SrCaBe2O4 in P2_1 | r2SCAN+rVV10 | formation energy -3.04 eV/atom
Y2Ge2SCl in P4/nmm | r²SCAN | formation energy -1.54 eV/atom
Sr3ZrF10 in Cmcm | r²SCAN | formation energy -4.20 eV/atom
Ti3N2 in R-3c | r²SCAN | formation energy -1.62 eV/atom
In8Ga24BiP31 in P1 | r2SCANh | formation energy -0.47 eV/atom
Rb2VSe3 in C2/m | r2SCAN+rVV10 | formation energy -1.24 eV/atom
Sc7Ga(AsO4)8 in Fmm2, treated as non-magnetic | r²SCAN | formation energy -2.34 eV/atom
krautite MnHAsO4·H2O | r2SCAN+U+rVV10 | formation energy -1.45 eV/atom
Cu4TeS in C222_1 | r2SCAN+rVV10 | formation energy -0.04 eV/atom
NiPt2Bi3 in P6_3/mmc | r²SCAN | formation energy -0.18 eV/atom
MgAl2SiP4 in Pmn2_1 | r²SCAN | formation energy -0.63 eV/atom
Li2HgS2 in C2/m | r2SCAN+rVV10 | formation energy -0.98 eV/atom